Calculated properties

monoclinic Rb3SiTe3 in C2/m
functional: r²SCAN+rVV10
mean Bader basin volume (Rb): 31.0 Å³
mean Bader basin volume (Si): 16.8 Å³
mean Bader basin volume (Te): 55.9 Å³

monoclinic Ti5Co2 in C2/c
functional: DFT (r2SCAN)
mean Bader basin volume (Ti): 12.5 Å³
mean Bader basin volume (Co): 22.0 Å³

tetragonal V2MoPt in P4/mmm
functional: DFT (r2SCAN)
mean Bader basin volume (V): 10.1 Å³
mean Bader basin volume (Mo): 16.9 Å³
mean Bader basin volume (Pt): 20.5 Å³

monoclinic TlCuFeF6 in C2
functional: r²SCAN+U
mean Bader basin volume (Tl): 31.8 Å³
mean Bader basin volume (Cu): 9.2 Å³
mean Bader basin volume (Fe): 7.4 Å³
mean Bader basin volume (F): 15.5 Å³

orthorhombic Zr3IrN in Cmcm
functional: DFT (r2SCAN)
mean Bader basin volume (Zr): 14.5 Å³
mean Bader basin volume (Ir): 28.6 Å³
mean Bader basin volume (N): 12.7 Å³

monoclinic RbAg2IBr2 in P2_1/m
functional: r²SCAN+rVV10
mean Bader basin volume (Rb): 29.4 Å³
mean Bader basin volume (Ag): 20.7 Å³
mean Bader basin volume (I): 45.6 Å³
mean Bader basin volume (Br): 37.2 Å³

cubic MgAg2Au in F-43m
functional: DFT (r2SCAN)
mean Bader basin volume (Mg): 5.9 Å³
mean Bader basin volume (Ag): 19.2 Å³
mean Bader basin volume (Au): 25.5 Å³

triclinic C5H13N3O3 in P-1
functional: r²SCAN+rVV10
mean Bader basin volume (C): 8.0 Å³
mean Bader basin volume (H): 5.7 Å³
mean Bader basin volume (O): 15.2 Å³
mean Bader basin volume (N): 12.9 Å³

tetragonal Ba2MgAu4Sn3 in P-4m2
functional: DFT (r2SCAN)
mean Bader basin volume (Ba): 27.2 Å³
mean Bader basin volume (Mg): 8.0 Å³
mean Bader basin volume (Au): 30.6 Å³
mean Bader basin volume (Sn): 24.7 Å³

BaSr2Mg2 in Cmcm
functional: DFT (r2SCAN)
mean Bader basin volume (Ba): 38.7 Å³
mean Bader basin volume (Sr): 36.0 Å³
mean Bader basin volume (Mg): 51.8 Å³

hexagonal Zr2PTe in P6_3/mmc
functional: DFT (r2SCAN)
mean Bader basin volume (Zr): 14.8 Å³
mean Bader basin volume (P): 23.9 Å³
mean Bader basin volume (Te): 32.9 Å³

hexagonal Sc7P3 in P6_3mc
functional: DFT (r2SCAN)
mean Bader basin volume (Sc): 15.6 Å³
mean Bader basin volume (P): 28.7 Å³